Computed values

Within DFT-r2SCAN, an O atom (bonded to 1 In and 2 Zn; 3.58 Å from the defect) at an O vacancy (charge 0; the missing O was bonded to 2 Ga and 2 Zn; nearest metals Ga at 1.4 Å, Zn at 1.6 Å, Zn at 2.3 Å, Ga at 2.4 Å and Zn at 3.5 Å) in InGaZnO₄ (amorphous) (remark: not checked against measurements; a learned potential made the glass; with the core hole its sign may differ) is found to have an O 1s XPS binding energy shift (initial-state approximation) referenced to the mean of all O sites in the defect-free film of -0.70 eV and an initial-state O 1s core-level binding energy shift relative to the same atom in the defect-free structure of -0.13 eV.